Calculated properties

[ωB97M-V//ωB97X-D3(BJ)] the gas-phase abstraction Ru(MeCp)2 + CH3 → Ru(cyclo[C(CH2)CHCHCHCH])(MeCp) + CH4 (remark: this method missed its lab check on transition metals' reaction enthalpies): ΔH_r(T = 298 K) = -48.6 kJ mol⁻¹, reaction free energy ΔG at 100 °C and 1 bar = -48.2 kJ mol⁻¹, reaction free energy ΔG at 200 °C and 1 bar = -48.0 kJ mol⁻¹, reaction free energy ΔG at 300 °C and 1 bar = -47.7 kJ mol⁻¹, reaction free energy ΔG at 400 °C and 1 bar = -47.4 kJ mol⁻¹
[PW6B95-D3(BJ)//ωB97X-D3(BJ)] Ta(CH₃O)₅ + HCOOH → Ta(CH₃O)₄(HCOO) + CH₃OH (gas-phase protonolysis) (remark: the same calculation in ωB97M-V missed its lab check on transition metals' reaction enthalpies): ΔH_r(T = 298 K) = -48.1 kJ mol⁻¹
[ωB97M-V//ωB97X-D3(BJ)] GeH₄ + HN(CH₃)₂ → GeH₃N(CH₃)₂ + H₂ (gas-phase protonolysis): ΔH_r(T = 298 K) = 11.4 kJ mol⁻¹, reaction free energy ΔG at 100 °C and 1 bar = 19.5 kJ mol⁻¹, reaction free energy ΔG at 200 °C and 1 bar = 21.1 kJ mol⁻¹, reaction free energy ΔG at 300 °C and 1 bar = 22.3 kJ mol⁻¹, reaction free energy ΔG at 400 °C and 1 bar = 23.2 kJ mol⁻¹
[CCSD(T)//ωB97X-D3(BJ)] the gas-phase insertion SiHCl3 + GeH2 → GeH3SiCl3: ΔH_r(T = 298 K) = -177.8 kJ mol⁻¹
[ωB97M-V//ωB97X-D3(BJ)] the gas-phase ligand exchange NiCl2 + Ga(CH3)3 → Ni(CH3)Cl + Ga(CH3)2Cl (remark: not checked against measurements): ΔH_r(T = 298 K) = 7.2 kJ mol⁻¹, reaction free energy ΔG at 100 °C and 1 bar = -2.5 kJ mol⁻¹, reaction free energy ΔG at 200 °C and 1 bar = -5.5 kJ mol⁻¹, reaction free energy ΔG at 300 °C and 1 bar = -8.5 kJ mol⁻¹, reaction free energy ΔG at 400 °C and 1 bar = -11.4 kJ mol⁻¹
[ωB97M-V//ωB97X-D3(BJ)] gas-phase OA reaction Rh(hfac)(CO)₂ + CH₃OH ⟶ RhH(CH₃O)(hfac)(CO)₂, hfac: hexafluoroacetylacetonate (remark: this method missed its lab check on transition metals' reaction enthalpies; a species has a lower, rearranged form): ΔH_r(T = 298 K) = 99.3 kJ mol⁻¹, reaction free energy ΔG at 100 °C and 1 bar = 161.7 kJ mol⁻¹, reaction free energy ΔG at 200 °C and 1 bar = 178.8 kJ mol⁻¹, reaction free energy ΔG at 300 °C and 1 bar = 195.8 kJ mol⁻¹, reaction free energy ΔG at 400 °C and 1 bar = 212.7 kJ mol⁻¹
[r2SCAN-D4//ωB97X-D3(BJ)] the gas-phase protolysis SnClI3 + HI → SnI4 + HCl: ΔH_r(T = 298 K) = -19.4 kJ mol⁻¹
[PW6B95-D3(BJ)//ωB97X-D3(BJ)] gas-phase ligand-exchange reaction ZrCl₄ + Ga(CH₃)₃ → Zr(CH₃)Cl₃ + Ga(CH₃)₂Cl (remark: not checked against measurements): ΔH_r(T = 298 K) = 34.7 kJ mol⁻¹
[ωB97M-V//ωB97X-D3(BJ)] the gas-phase abstraction Ga(C2H5)3 + CH3 → Ga(C2H4)(C2H5)2 + CH4: ΔH_r(T = 298 K) = -66.6 kJ mol⁻¹, reaction free energy ΔG at 100 °C and 1 bar = -62.8 kJ mol⁻¹, reaction free energy ΔG at 200 °C and 1 bar = -62.2 kJ mol⁻¹, reaction free energy ΔG at 300 °C and 1 bar = -61.7 kJ mol⁻¹, reaction free energy ΔG at 400 °C and 1 bar = -61.2 kJ mol⁻¹
[PW6B95-D3(BJ)//ωB97X-D3(BJ)] vapor-phase oxidative addition (OA) step RhH(PF₃)₃ + Si₂H₆ → RhH(SiH₃)₂(PF₃)₃ (remark: the same calculation in ωB97M-V missed its lab check on transition metals' reaction enthalpies): ΔH_r(T = 298 K) = -123.2 kJ mol⁻¹
[r2SCAN-D4//ωB97X-D3(BJ)] TaCl₃I₂ + HI → TaCl₂I₃ + HCl (gas-phase protonolysis) (remark: the same calculation in ωB97M-V missed its lab check on transition metals' reaction enthalpies): ΔH_r(T = 298 K) = 15.4 kJ mol⁻¹
[PW6B95-D3(BJ)//ωB97X-D3(BJ)] the gas-phase ligand exchange MoI4 + BCl3 → MoClI3 + BCl2I (remark: not checked against measurements): ΔH_r(T = 298 K) = 39.4 kJ mol⁻¹